## HCl/m-HfO₂(1̄11) at a coverage of 6.9 HCl per nm², starting from the clean surface, A = 1.31 nm² per surface cell
r2SCAN+rVV10 results
remark: a rebuilt layer, which a real surface needn't reach
E_VBM − E_vac of the slab: -7.99 eV
absolute conduction band edge energy of the slab (vacuum scale): -4.03 eV

## Si DB (Si_3 back-bonded) near SiO₂/Si₀.₇₅Ge₀.₂₅(001), with Si₀.₇₅Ge₀.₂₅ strained to Si, 0.8 Å into the Si0.75Ge0.25 from interface 2, total charge 0, reaction: Si-H + H2O → Si-OH + H2
DFT (r2SCAN) results
remark: one path at one site in one model; only H's modes are counted; not checked against measurements
ΔE_ZPE‡ (forward, H): -0.145 eV
zero-point vibrational energy (ZPVE) correction to the forward barrier height, deuterium case: -0.103 eV
ΔE_ZPE,rev (H): -0.033 eV
ZPE correction to the reverse activation energy (D): -0.024 eV
ΔE_ZPE (reaction, H): -0.112 eV
reaction ZPE change, products minus reactants, with D: -0.079 eV